formula; symmetry; method; result
BiGeTeSeI; R3m, No. 160; r2SCAN+D4; ρ 6.42 g/cc
Rh₂(TeO₃)₃; P6₃/m, No. 176; r2SCAN meta-GGA; "shear modulus μ 24 GPa; Young's modulus 62 GPa"
CsRbCd₂BrCl₅(101) surface; Pmc2₁, No. 26; r2SCAN+rVV10; surface formation energy 0.37 J/m²
V3WRe4OsAl; I4/mmm; r2SCAN meta-GGA; "ρ 15.27 g/cc; energy above the convex hull of competing phases 47 meV/atom; E_coh per atom 6.73 eV atom⁻¹; density of states at the Fermi energy 0.33 per eV per atom"
scandium chromate; P1̄, No. 2; r2SCAN+rVV10; formation energy -2.40 eV atom⁻¹
Cd2GeSiP4; I-4; DD-r2SCANH with spin-orbit coupling; DD-r²SCANH direct–fundamental gap difference E_g,dir − E_g 0.03 eV
InSnS₂Cl; Pnma, No. 62; r2SCAN+rVV10; formation energy -0.82 eV atom⁻¹
ErPdAs; F-43m; r2SCAN meta-GGA; "ρ 9.32 g/cc; energy above the convex hull of competing phases 86 meV/atom"
yttrium tetraboride(221) surface; P4/mbm, No. 127; RPBE; RPBE-calculated oxygen adsorption energy ΔE_O* -2.37 eV
1T-TiTe2; P-3m1; r2SCAN+D4; net magnetization 0.00 Bohr magnetons per atom
CsNdTe2; Fd-3m; vdW-DF-cx; "ρ 5.49 g/cc; energy above the convex hull of competing phases 61 meV/atom"
Y₇Pt₃; P6₃mc, No. 186; r2SCAN meta-GGA; "shear modulus μ 19 GPa; Young's modulus 53 GPa"